Computed values

[r2SCAN+rVV10] a shorted capacitor of polar (Pca21) Hf0.5Zr0.5O2 (111) between Rh(111) electrodes, 6 cation planes thick, ordered alloy, fcc Rh strained to fit the film, abrupt single-domain model, polarization counted from cubic fluorite, with 1/2 O removed for each outermost cation at its top interface, polarized away from the top interface, at the interface that the polarization points away from (remark: not checked against measurements): surface density of contacts between the film's O and the electrode's Rh = 6.6 per nm², minimum distance between O in the film and Rh in the electrode = 2.06 Å, average O(film)–Rh(electrode) bond length = 2.19 Å, surface density of contacts between the film's Zr and the electrode's Rh = 19.9 per nm², minimum distance between Zr in the film and Rh in the electrode = 2.68 Å, average Zr(film)–Rh(electrode) bond length = 3.25 Å